Computed values

GGA-PBEsol predicts that HgPbS2 (space group No. 156) (on the lattice of PbCdS2) has a hole mass (harmonic mean over directions) of 0.637 m_e.